Calculated properties

Within r2SCAN+rVV10, the reaction O-H* + Ru(EtCp)2 → O-Ru(EtCp)* + EtCpH (Ru(EtCp)2 = bis(ethylcyclopentadienyl)ruthenium) at a full inhibitor layer of aniline (bound by aniline + OH* → C6H6N* + H2O; 2.3 per nm²), less one molecule per cell, on hydroxylated m-ZrO2(-111) surface (4.5 bridging OH/nm²) (in-plane cell area 1.33 nm²) (remark: an unconfirmed saddle) is found to have a Bader charge of the reacting O atom at the transition state of -1.19 e, a Bader charge of the reacting H atom at the transition state of 0.40 e, a Bader charge of the reacting Ru atom at the transition state of 0.87 e and a Bader charge of the reacting C atom at the transition state of -0.29 e.